Hf3CAs [Cmcm] by r²SCAN -> intrinsic resistivity at 300 K 32 μΩ cm
Cs5Ga3Se7 [C2/m, No. 12] by r²SCAN -> high-frequency dielectric constant ε_∞ (r2SCAN) 4.05
Ag2CdSiTe3Se [P1], temperature: 300 by Boltzmann equation in r²SCAN+rVV10 -> average κ_L at room temperature (BTE, r2SCAN) 0.43 W m⁻¹ K⁻¹, smallest principal value of the lattice thermal conductivity tensor at room temperature from r²SCAN with van der Waals interactions 0.38 W m⁻¹ K⁻¹, lattice thermal conductivity anisotropy κ_max/κ_min at room temperature (dispersion-corrected r2SCAN) 1.3, mode-averaged phonon linewidth normalized by frequency at room temperature in r2SCAN with van der Waals corrections 7.6 %, Wigner coherence term as a fraction of the total lattice thermal conductivity at room temperature (r2SCAN, Boltzmann transport) 27.98 %
HgGa4As4Se [R3m, No. 160] by HSE06 -> formation energy -0.4 eV atom⁻¹
double perovskite Ca2MgIrO6 by r²SCAN (remark: without scattering by spins) -> lattice contribution to the thermal conductivity along a at room temperature (Boltzmann transport, r2SCAN functional) 5.38 W m⁻¹ K⁻¹, lattice thermal cond. κ_latt ∥ b (T = 300 K, r2SCAN, Boltzmann eq.) 5.32 W m⁻¹ K⁻¹, lattice thermal conductivity κ_L in the c direction at room temperature from the phonon BTE with the r2SCAN functional 5.90 W m⁻¹ K⁻¹, isotropic average of the lattice thermal conductivity tensor at room temperature without isotopic disorder (phonon Boltzmann equation, r2SCAN meta-GGA) 5.56 W m⁻¹ K⁻¹, largest eigenvalue of κ_lat (r2SCAN, phonon BTE, T = 300 K) 5.95 W m⁻¹ K⁻¹
YAlTeO6 [P-31c], temperature: 300 by Boltzmann equation in the hybrid HSE06 -> HSE06-BTE ⟨κ_l⟩ at room temperature 11.69 W m⁻¹ K⁻¹, lattice thermal conductivity along the least conductive direction at room temperature (BTE, HSE06) 9.67 W m⁻¹ K⁻¹, κ_ph anisotropy ratio (max/min, 300 K, HSE06-BTE) 1.31, average fractional linewidth Γ/ω at room temperature from the HSE06 phonon BTE 0.90 %, relative coherence contribution to the lattice thermal conductivity at room temperature (BTE, HSE06) 2.66 %
Ba6Mo3O14 [P3] by r²SCANh -> calculated bandgap energy 1.1 eV
orthorhombic beryllium silicon nitride [Pna21, No. 33] by r²SCAN -> high-frequency dielectric constant ε_∞ (r2SCAN) 4.27
HfZr3C4 [Pm-3m, No. 221] by the bands' velocities (r²SCAN, with PBEsol's spin-orbit correction) -> plasma frequency ω_p (r²SCAN, with any spin-orbit correction) 3.05 eV
Na4Ni3Ga2O10 [P-1], temperature: 300 by Boltzmann equation in PET-OMat, on a structure that the potential relaxed and DFT didn't -> directionally averaged lattice contribution to the thermal conductivity at room temperature (MLFF + BTE) 5.92 W m⁻¹ K⁻¹, highest principal lattice thermal conductivity at room temperature from the Peierls–Boltzmann equation with a machine-learned force field 7.43 W m⁻¹ K⁻¹, phonon thermal conductivity κ_ph in the direction where it is lowest, from the Boltzmann equation with an ML potential at room temperature 3.76 W m⁻¹ K⁻¹, highest-to-lowest directional ratio of lattice thermal conductivity κ_l at room temperature obtained by solving the BTE with a machine learning potential (MLP) 1.98, Tr(κ_L)/3 of the isotope-pure crystal at room temperature from the phonon Boltzmann equation with an ML interatomic potential 5.95 W m⁻¹ K⁻¹, mean frequency-normalised phonon linewidth at room temperature from MLIP-based Boltzmann transport 1.83 %
Zr3In(0001) [P63/mmc, No. 194] by r²SCAN -> E_surf 1.7 J/m^2
Ga2GeTe [I-42d, No. 122] by derived from AMSET without the carriers' screening of phonons (r²SCAN's bands fitted to HSE06's, with spin-orbit coupling), and from the phonons' Boltzmann equation (r²SCAN+rVV10) -> figure of merit zT at 600 K and optimal hole doping, with κ_l scaled from its 300 K value 0.301